[rev-vdW-DF2//r²SCAN+rVV10] amorphous SiO₂ with 4.1×10¹⁴ OH/cm², reaction O-H* + Ru(EtCp)2 → O-Ru(EtCp)* + EtCpH (Ru(EtCp)2 = bis(ethylcyclopentadienyl)ruthenium) at a full inhibitor layer of (diethylamino)trimethylsilane (bound by SiMe3(NEt2) + H* → SiC3H9* + C4H11N; 2.8 per nm²), less one molecule per cell,, 1.45 nm² of surface per supercell (remark: not checked against measurements; one patch of a glass that a learned potential made; the slab has a lower form): transition-state energy (relative to the separated reactants) = 1.63 eV, activation barrier (from the adsorbed state) = 2.38 eV, reaction energy (from the separated reactants to the adsorbed products) = 0.87 eV, reaction energy (from the separated reactants to the separated products) = 1.96 eV
[GGA-PBEsol] a 5-atom In cluster on monolayer WSe2, lowest form found, unreacted with the surface (remark: the same calculation in r2SCAN+rVV10 missed its lab check; a larger cell may hold a lower, longer shape): binding energy per atom against isolated adatoms (positive if bound) = 0.80 eV, energy to detach one atom as an isolated adatom = 0.90 eV, binding energy per atom against free atoms (positive if bound) = 1.77 eV, energy to split into adsorbed clusters of 3 and 2 atoms = 1.93 eV
[r²SCAN] indium gallium oxide (amorphous, 1 In per 1 Ga), O atom (bonded to 1 In and 2 Ga at 1.85 to 2.05 Å), undefected host, quenched structure no. 1 (remark: such values missed their lab check; a learned potential made the glass): quadrupole coupling C_Q of ¹⁷O = 5.74 MHz, field-gradient asymmetry η = 0.26
[GGA-PBEsol] layered Ruddlesden-Popper perovskite Sr₃Zr₂O₇, Cmc21, zero stress, ideal RP cell axes, a ≤ b (remark: the same calculation in PBEsol on the r2SCAN+rVV10 structure missed its lab check): optical permittivity along a = 4.38, optical permittivity along b = 4.38, optical permittivity along c = 4.32
[r²SCAN+SOC + Boltzmann transport with a constant mean free path] Ge2 Mo1 [Pnma, No. 62], geometry optimized at the r²SCAN level, axis convention b < a < c (remark: the same calculation in r2SCAN missed its lab check; a component's sign depends on the scattering that is assumed): ordinary weak-field Hall coefficient at 295 K (negative if electron-like) (field along a) = 42.7 ×10⁻¹⁰ m³/C, ordinary weak-field Hall coefficient at 295 K (negative if electron-like) (field along b) = -50.2 ×10⁻¹⁰ m³/C, ordinary weak-field Hall coefficient at 295 K (negative if electron-like) (field along c) = -10.9 ×10⁻¹⁰ m³/C, ordinary weak-field Hall coefficient at 295 K (negative if electron-like) (averaged over directions) = -6.14 ×10⁻¹⁰ m³/C
[HSE] diamond cubic Si [Fd-3m], Al on Si's site next to Au on Si's site, net spin 1 μB at charge -1 and 0 μB at charge -2 (remark: such energies were too low in their lab check): vertical photoionization energy (electron release from charge -2) = 0.27 eV, vertical emission energy if radiative (hole capture at charge -2) = 0.87 eV, vertical photoionization energy (hole release from charge -1) = 1.14 eV
[r²SCAN with HSE06 band edges + a polaron self-interaction correction] Dy2O3 [Ia-3], Ca on Dy's site, on the 8a site with 6 O neighbours at a mean 2.28 Å, in the growth that favours it most, with chemical potentials relative to the elements of -5.31 eV for Ca and -7.83 eV for Dy (remark: the guest's 4f shell is frozen; not checked against measurements): formation energy with Fermi level at valence band top (charge 0) = 1.61 eV
[GGA-PBEsol] N diffusion in bulk hcp Ru (remark: the same calculation in r2SCAN missed its lab check): activation energy including any defect formation = 1.06 eV
[HSE06 on r²SCAN geometries] crystalline Si₃Ge (P-4m2) with 7.5×10²⁰ cm⁻³ of Te impurities at 6.25% Ge-site occupancy, ordered alloy supercell, periodic charge-neutral doping, pristine r2SCAN lattice constants, SOC not included (remark: this method missed its lab check; the sampled k-points may miss some valleys): optical effective mass (undoped host with as many electrons in jellium) = 0.434 m_e, unscreened plasma energy (undoped host with as many electrons in jellium) = 2.19 eV
[RPBE] phosphorus at the coincidence-lattice interface of rhodium (111) with the titanium-terminated (111) face of TiN, A = 1.00 nm² per solute, coincidence lattice of 16:13 surface meshes, azimuthal rotation 13.9°, TiN strained by -0.4% and -0.4% (remark: the same calculation in r2SCAN missed its lab check; an idealized interface, with no sites tried inside the TiN; the conductor would break within itself first): Rice-Wang change in the work of separation per solute atom (negative if embrittling) (solute on the TiN fracture surface) = -1.26 eV
[LAK on r²SCAN geometries] amorphous In-Ga-Zn oxide (In:Ga:Zn = 2:1:2), Zn atom (neighbours O at 1.97, 1.99 and 1.99 Å; H at 1.86 Å; nearest metal Ga at 2.57 Å; 1.86 Å from the defect) at an O vacancy holding one H (charge 0; as H on metal; the missing O was bonded to 2 In and 2 Zn; nearest metals Zn at 1.9 Å, In at 2.1 Å, In at 2.3 Å, Zn at 2.4 Å and Ga at 2.7 Å) (remark: not checked against measurements; a learned potential made the glass; it may ionize in a larger cell; the isotropic part lacks core polarization; this form is never the stable one in HSE06): isotropic ⁶⁷Zn hyperfine coupling = 21.1 MHz, principal ⁶⁷Zn hyperfine value (smallest in size) = 10.1 MHz, principal ⁶⁷Zn hyperfine value (middle in size) = 17.0 MHz, principal ⁶⁷Zn hyperfine value (largest in size) = 36.2 MHz
[LDA on rescaled PBEsol geometries] W [Im-3m, No. 229], ledge along [1-10] on the (110)-oriented surface, vicinal model: unreconstructed (9 9 -2), single-height steps, terrace width = 14.2 Å (remark: the same calculation in r2SCAN+rVV10 missed its lab check): step formation energy per period = 1058 meV, step formation energy per length = 238.2 meV/Å
[rev-vdW-DF2] reaction of adsorbed Al(CH₃CH(CH₂)CH₃)2 with adsorbed Ti(CH₃)Cl₃ to form adsorbed Al(CH₃CH(CH₂)CH₃)2Cl and Ti(CH₃)Cl₂ on the Al-terminated (110) surface of γ-TiAl (remark: this method missed its lab check; only an estimate, as no saddle converged): activation barrier from the separately adsorbed reactants = 0.49 eV
[PBE0-D3(BJ)//ωB97X-D3(BJ)] the gas-phase dissociative ionization e⁻ + Ir(acac)3 → Ir(acac)2⁺ + acac + 2 e⁻, acac: acetylacetonato (remark: not checked against measurements; an electronic state is unsure): thermochemical threshold energy at 0 K = 10.01 eV
[HSE06 ΔSCF on r²SCAN+rVV10 geometries] hydroxylated m-ZrO₂(-111) at a bridging OH coverage of 4.5 nm⁻², surface O atom (bonded to 2 H and Zr; accepting an H bond from O, donating an H bond to O; 0.6 Å above the adsorbate-free surface's top heavy atom) beside reacted acetylacetone (enol) (split into C5H7O2 (on Zr) and H (on O)), at a coverage of 0.75/nm² (remark: its lab check passed, but had no case like this; other products may be lower): core-level O 1s binding energy (from the vacuum level of the adsorbate-free surface, calibrated to one measured line) = 538.18 eV, core-level O 1s binding-energy shift (relative to the substrate's own line) = 3.55 eV
[r²SCAN molecular dynamics] clean GaAs(110) surface, recoil ejection of As from the surface, outermost As atom with 3 As-Ga bonds to the surface, recoil along the outward surface normal, 1.35 nm² cell, 0 K (remark: not checked against measurements): outward kinetic energy left to the As once it has escaped (estimated after a recoil of 7.916 eV) = 0.10 eV, outward kinetic energy left to the As once it has escaped (estimated after a recoil of 8.351 eV) = 0.86 eV
[r²SCAN with HSE06 band edges + a hydrogenic model with r²SCAN's band mass] zinc-blende Ge₀.₅Si₀.₅, Bi-for-Ge substitution (BiGe) (remark: spin-orbit coupling matters here, and is left out; this method missed its lab check): transition level above valence band (+1/0) = 1.07 eV, transition level below conduction band (+1/0) = 0.02 eV
[HSE06 on r²SCAN+rVV10 geometries] Gd-doped tetragonal (P42/nmc) ZrO₂ with Gd on 6.25% of cation sites and compensating vacancies on 1.56% of O sites, Zr₃₀Gd₂O₆₃ SQS supercell, one configuration, matched to the polar phase's (001) plane at +1% biaxial strain, own lowest-energy orientation (remark: the same calculation in r2SCAN+rVV10 missed its lab check): energy relative to the polar Pca21 film = 20.6 meV per formula unit
[ωB97X-D3(BJ)] gaseous InO2⁻, singlet, anion of: indium dioxide: In-O distance (center to ligand) = 1.864 Å, O-In-O angle = 180 degrees
[DFT-LDA] Al-doped rutile TiO₂ with 2 Al replacing Ti and 1 O vacancy per 8 formula units, lowest-energy configuration found, (110) film epitaxially strained to MoO₂, space group P1, ideal rutile axes with a ≤ b, single domain at 0 K and constant strain (remark: the same calculation in r2SCAN+rVV10 missed its lab check; the cell is polar, so this may be a frozen ferroelectric's response; r2SCAN+rVV10 missed a lab check of how strain shifts anatase's soft mode; undoped rutile TiO2 comes out much too soft): polarization induced by 1 MV/cm (normal to the film, in the softer sense) = 6.11 μC/cm², energy density stored at 1 MV/cm (normal to the film, in the softer sense) = 3.19 J/cm³
[ωB97M-V//r²SCAN+rVV10] CoCp2 adsorbed on amorphous HfO2 with 6.7 OH per nm², coverage 0.84 per nm², intact (remark: not checked against measurements; one small patch, and a learned potential made the glass): adsorption energy (negative if bound) = -1.12 eV
[ωB97M-V//ωB97X-D3(BJ)] gaseous BH(NH3), name: amminehydridoboron (remark: a ground state's spin is unsure): ground-state spin multiplicity = 1
[r²SCAN] amorphous indium gallium zinc oxide with an atomic ratio of In:Ga:Zn = 1:4:1, In atom (bonded to 5 O; 3.10 Å from the defect) at interstitial H (charge +1; as a hydroxyl; nearest metals Ga at 2.5 Å, In at 2.7 Å, Ga at 2.8 Å, In at 3.1 Å and Ga at 3.2 Å) (remark: such values missed their lab check, which had only other elements; a learned potential made the glass): quadrupole coupling C_Q of ¹¹⁵In = -203 MHz, field-gradient asymmetry η = 0.51
[r²SCAN+rVV10] hydroxylated rutile SnO2(110), with 4.7 terminal OH and 4.7 bridging OH per nm², surface O atom (bonded to 3 Sn; 3.3 Å below the surface's top heavy atom; one of 6 alike): shortest bond length O-Sn = 2.05 Å, longest bond length O-Sn = 2.06 Å
[r²SCAN on r²SCAN+rVV10 geometries] clean RuAl(110), C atom (in CH3; bonded to 3 H, and to 2 Ru of the surface) of reacted GaMe3 (split into CH3Ga (on Ru), CH3 (on Ru) and CH3 (on Al and Ru)), at a coverage of 1.00/nm² (remark: other products may be lower): Bader charge of C (ground state) = -0.37 e, Bader charge of C (with the core hole, counting its charge) = -1.14 e, adsorbate's gain of Bader electrons with the core hole (which overstates the charge transfer) = 0.74
[RPBE//rev-vdW-DF2] β-brass (CuZn) (remark: not checked against measurements; has imaginary modes): harmonic free energy of formation at 200 °C = -0.088 eV/atom, harmonic free energy of formation at 300 °C = -0.088 eV/atom, harmonic free energy of formation at 400 °C = -0.089 eV/atom
[harmonic transition-state theory on optB88-vdW//rev-vdW-DF2] the reaction cyclo[CH(SiCl)CHCHCHCH]* → (Cp)* + SiCl* on Ni/Si-terminated NiSi(111) (remark: the same calculation in rev-vdW-DF2 missed its lab check on barriers; the saddle has no imaginary mode on a rigid slab): log10 of the forward rate constant in s⁻¹ (200 °C) = 6.8, log10 of the forward rate constant in s⁻¹ (300 °C) = 7.9, log10 of the forward rate constant in s⁻¹ (400 °C) = 8.7, log10 of the backward rate constant in s⁻¹ (300 °C, per site at unit coverages) = 0.7
[r²SCAN] Sc-doped wurtzite AlN with Sc on 25% of cation sites, (0001) film, biaxial strain ε = 0%, one quasi-random cation arrangement in an Al₃₆Sc₁₂N₄₈ cell (remark: not checked against measurements): longitudinal sound speed along c at open circuit = 9.38 km/s
[PBE0-D3(BJ)] gas-phase reaction Co(CO)3 → Co(CO)2 + CO: Co-C distance to the leaving ligand in the reactant = 1.806 Å, total Wiberg-Mayer bond order to the leaving ligand = 0.74, relaxed force constant of the bond that breaks = 245 N/m, Bader charge on the leaving ligand in the reactant = -0.22 e, electronic dissociation energy to unrelaxed fragments = 191 kJ/mol
[r²SCAN] AsGaIn≡As• centre near the interface of Al₂O₃ on As-terminated In₀.₅Ga₀.₅As(001), 1.4 Å into the In0.5Ga0.5As from interface 2, the lower As-terminated (001) face of In0.5Ga0.5As against Al2O3, total charge 0, reaction: As• + H2 → As-H + H (remark: one path at one site in one model; the released atom ends up bonded, not free; the end was held apart, and is no minimum; not checked against measurements): energy of the final state relative to the neutral dangling bond alone and H2 in the gas = 0.49 eV
[LAK on r²SCAN geometries] amorphous indium gallium zinc oxide with an atomic ratio of In:Ga:Zn = 10:1:1, O atom (bonded to 4 In; 2.96 Å from the defect) (the lower in coupling of 2 such) at an O vacancy (charge 0; the missing O was bonded to 3 In; nearest metals In at 1.7 Å, In at 2.1 Å, In at 2.1 Å, In at 3.1 Å and In at 3.6 Å) (remark: such values missed their lab check; a learned potential made the glass; the sign means little, as η is near 1): quadrupole coupling C_Q of ¹⁷O = -1.24 MHz
[HSE] O-site vacancy in 2:1 Ga:Zn amorphous oxide (cation atomic ratio), mean value for 9 oxygen sites, each 3-fold coordinated by gallium (remark: a learned potential made the glass; not checked against measurements; the RPA puts such levels lower in energy): transition level below conduction band (+2/0) = 0.58 eV, transition level below conduction band (+2/0, after any downhill hop at each charge) = 0.41 eV, transition level below conduction band (+2/0, with both charges kept at one site) = 0.63 eV